Calculated properties

A Ga atom (bonded to 4 O; 3.69 Å from the defect) at an O vacancy (charge 0; the missing O was bonded to 1 In, 1 Ga and 2 Zn; nearest metals Ga at 1.7 Å, Zn at 1.7 Å, In at 2.6 Å, Zn at 2.8 Å and Ga at 3.7 Å) in amorphous InGaZnO4 cooled from the melt at 3 K/ps was studied in HSE06 on r2SCAN geometries (remark: such values missed their lab check; a learned potential made the glass), where its NQCC C_Q for Ga-71 equals 5.7 MHz.